- CaF2 (Fm-3m), vacancy of Ca next to interstitial F, charge -1, atom: Ca with 8 F at 2.22 to 2.74 Å, 3.7 Å from the defect: r2SCAN ΔSCF (remark: such values missed their lab check, which had only other elements) Ca 2p core-level shift relative to the perfect crystal -0.44 eV, initial-state component of the calcium 2p XPS chemical shift, referenced to the defect-free host -0.40 eV, ΔEB(Ca 2p) due to final-state effects (vs. the pristine host) -0.04 eV
- F on O's site in amorphous InGaZnO4 of low density (5.24 g/cm³), charge +1, as a fluoride ion, with F bonded to Zn at 2.00 Å, In at 2.18 Å, Zn at 2.34 Å: r²SCAN (remark: a learned potential made the glass) highest harmonic frequency from a partial Hessian of the defect atoms only 384 cm^-1, Bader charge on that F atom -0.78 e
- zinc-blende BP (F-43m), Hf on B's site, charge +1, Hf relaxed off the site: r²SCAN Hf–P distance for the 3 nearest P atoms among the neighbors of Hf and of its initial site 2.32 Å, Hf–P bond-stretching force constant k (3 closest P among the neighbours of Hf and of its original site) 18.2 eV/Å², Hf–B distance for the 3 nearest B atoms among the neighbors of Hf and of its initial site 2.59 Å, Hf–B bond-stretching force constant k (3 closest B among the neighbours of Hf and of its original site) 2.3 eV/Å², distance r(Hf–P) to the 4th nearest P (counting atoms neighbouring Hf or its site before relaxation) 2.71 Å, Hf–P bond-stretching force constant (4th closest P atom among the neighbours of Hf and of its original site) 4.3 eV/Å²
- α-quartz SiO₂, B substituting for Si, charge +1, spin 1, about C2 symmetry, nucleus: O with 2 Si at 1.59 to 1.63 Å, 2.61 Å from the atom with the most spin, mean of 2 alike: HSE06 (remark: a lower, rearranged state exists; HSE06, which gave the structure, may spread the hole too far) l = 1 component of the spin population in the atom's PAW sphere 0.045 electrons
- the reaction SiF(CH3)3* → SiF(CH3)2* + CH3* on Ru(0001): optB88-vdW//rev-vdW-DF2 (remark: not checked against measurements) reaction energy E_rxn, non-interacting separate adsorbates -0.58 eV
- SiCl₄/a-HfO₂ with 6.7 surface OH groups per nm², molecular adsorption, coverage 0.84 nm⁻²: r2SCAN+rVV10 (remark: one small patch, and a learned potential made the glass; at best metastable, as a reacted form is lower in r2SCAN+rVV10) surface deformation energy 2.08 eV, E_def(adsorbate) 3.60 eV, interaction energy between the distorted adsorbate and distorted surface -7.16 eV, nonlocal dispersion contribution to the adsorption energy -0.51 eV, ΔZPE of adsorption 0.03 eV, top harmonic vibrational wavenumber of the adsorbate 659 cm^-1
- β-Ga2O3 (C2/m), Li on Ga's site next to interstitial H, charge +1, at a 4-fold site of Ga, Cs symmetry: r²SCAN (remark: further local modes may be missing) d(H–O) at the defect 0.970 Å, d(H···O) from the defect H to the closest acceptor it faces 2.259 Å, net μ_spin 2 Bohr magnetons
- NbTe4 (P4/mcc), r2SCAN structure: r2SCAN + spin-orbit coupling (remark: without dispersion, so weakly bound layers or chains may lie too far apart) vF (Fermi-surface average) 4.49 ×10⁵ m/s
- dissociation of gaseous WF(NH₂) into WF and NH₂: CCSD(T)//ωB97X-D3(BJ) (remark: not checked against measurements; a ground state's spin is unsure) bond dissociation energy D_0 4.44 eV
- c-Si, In–vacancy pair (In_Si–V_Si), charge -2, spin 1/2, about C2h symmetry, nucleus: Si with 4 Si at 2.36 to 2.38 Å, 3.94 Å from the atom with the most spin, mean of 4 alike: r2SCAN on HSE06 geometries (remark: the isotropic part lacks core polarization) isotropic hyperfine constant a(²⁹Si) -10.9 MHz, anisotropic ²⁹Si hyperfine constant b (A∥ = a + 2b) -1.42 MHz
- amorphous 4:2:3 indium-gallium-zinc oxide, In atom (bonded to 6 O; 2.77 Å from the defect) (the lower in coupling of 2 such) at interstitial H (charge -1; as a hydroxyl; nearest metals Zn at 2.4 Å, Zn at 2.6 Å, Ga at 2.7 Å, In at 2.8 Å and In at 2.8 Å): HSE06 on r2SCAN geometries (remark: such values missed their lab check, which had only other elements; a learned potential made the glass; metals trap two of the electrons, and in HSE06 such forms are almost never as stable as charge +1) ¹¹⁵In quadrupolar coupling constant C_Q -184 MHz
- gas-phase dissociation AlMe(OAc)⁻ → Al(OAc) + CH3⁻: ωB97M-V//ωB97X-D3(BJ) (remark: not checked against measurements) E_diss at 0 K 2.64 eV